Cr3Ti2WO16 (space group P2_1/m, No. 11) was studied in r²SCAN+rVV10, where its net magnetization equals 0.00 μB per atom. Within HSE06 hybrid DFT, CaTi2O4-type MgAl2O4 is found to have a net magnetization of 0.00 μB per atom. BaLaZr3Os2SnS (space group P4/nmm, No. 129) was studied in DFT (PBEsol), where its net magnetization equals 0.00 μB per atom. Within HSE06 hybrid DFT, Ca7Cu8MgO16 (space group P-4m2) is found to have a net magnetization of 0.00 μB per atom. Within r²SCAN+rVV10, Ti(NO3)4 (space group P2_1/c, No. 14) is found to have a net magnetization of 0.00 μB per atom. Within r2SCAN meta-GGA, NiPtGe3 (space group P-3m1, No. 164) is found to have a net magnetization of 0.00 μB per atom. Be2SeS (space group P6_3mc, No. 186) was studied in HSEsol, where its net magnetization equals 0.00 μB per atom. Within r2SCAN meta-GGA, ZnAlON (space group P4_1, No. 76) is found to have a net magnetization of 0.00 μB per atom. Within r2SCAN meta-GGA, CoNi3GaGe3 (space group R3, No. 146) is found to have a net magnetization of 0.00 μB per atom. Within r2SCAN meta-GGA, monoclinic MgWO4 is found to have a net magnetization of 0.00 μB per atom. KGa5Ge3Si12Se4 (space group P-3m1) was studied in r²SCAN+rVV10, where its net magnetization equals 0.00 μB per atom. Ca4Th3Sn2As8 (space group R-3m) was studied in r²SCAN+rVV10, where its net magnetization equals 0.00 μB per atom. Ni21In14Sn5Sb2 (space group P6/mmm) was studied in r2SCAN meta-GGA (remark: the magnetic order is undecided), where its net magnetization equals 0.03 μB per atom. SeS3 (space group P21) was studied in r²SCAN+rVV10, where its net magnetization equals 0.00 μB per atom. Fe2W2MoO12 (space group Pbcn) was studied in r²SCAN+U, where its net magnetization equals 0.00 μB per atom. Within r2SCAN meta-GGA, CsAlW2O8 (space group Cmcm) is found to have a net magnetization of 0.00 μB per atom. ScTi3Sn7SbO16 (space group P2/m, No. 10) was studied in r2SCAN meta-GGA, where its net magnetization equals 0.00 μB per atom. Within r2SCAN meta-GGA, ZrWTeO8 (space group C2, No. 5) is found to have a net magnetization of 0.00 μB per atom. Within r2SCAN meta-GGA, LiBaMgInSe4 (space group I-4, No. 82) is found to have a net magnetization of 0.00 μB per atom. MnAl2O4 spinel was studied in r²SCAN+U+rVV10, where its net magnetization equals 0.00 μB per atom. TlB3O5 (space group C2/c, No. 15) was studied in r2SCAN meta-GGA, where its net magnetization equals 0.00 μB per atom. Sc6Os6Ga16Sn (space group Fm-3m, No. 225) was studied in r2SCAN meta-GGA, where its net magnetization equals 0.00 μB per atom. Within r2SCAN meta-GGA, Ba5In4Se3 (space group I4/mmm) is found to have a net magnetization of 0.00 μB per atom. Within r2SCAN meta-GGA, KSrLaV2O8 (space group R3m, No. 160) is found to have a net magnetization of 0.00 μB per atom. Within r2SCAN meta-GGA, Zr16Co2As17 (space group P-3m1) (remark: the magnetic order is undecided) is found to have a net magnetization of 0.05 μB per atom. Within r²SCAN+rVV10, Hg3Sc2S6 (space group R-3, No. 148) is found to have a net magnetization of 0.00 μB per atom. Within PBE0, MgSc4Al6O16 (space group C2/m) is found to have a net magnetization of 0.00 μB per atom. CoPdSn2Te2 (space group P21/c) was studied in r2SCAN meta-GGA, where its net magnetization equals 0.00 μB per atom. AgGa4As3Se2 (space group I-4m2, No. 119) was studied in r²SCAN+rVV10, where its net magnetization equals 0.00 μB per atom. CsNb16V9Cr12Si6Te2 (space group P-6m2, No. 187) was studied in r2SCAN meta-GGA, where its net magnetization equals 0.00 μB per atom. Within DFT (PBEsol), UHf3C4 (space group Pm-3m) is found to have a net magnetization of 0.00 μB per atom. Within r²SCAN+rVV10, Be2PN3 (space group Imm2, No. 44) is found to have a net magnetization of 0.00 μB per atom.